Computed values

With GGA-PBEsol, we obtain for a (1 0 0)-oriented surface of Zr4CAs4 in No. 139 (film 4.6 angstroms in thickness) a conduction band minimum below the vacuum level of 3.8 eV.